LuHBr2 (P63/mmc)
functional: rVV10
elastic constant C13: 9.88 GPa
elastic constant C33: 37.61 GPa
elastic constant C44: 7.56 GPa
Poisson's ratio from the Hill-averaged bulk and shear moduli: 0.264

SnPAsO6 (P312)
functional: HISS
elastic constant C13: 71.48 GPa
elastic constant C33: 201.6 GPa
elastic constant C44: 41.17 GPa
Poisson's ratio from the Hill-averaged bulk and shear moduli: 0.301
isotropic aggregate VP: 6.971 km s⁻¹
transverse elastic wave velocity in the polycrystal: 3.718 km s⁻¹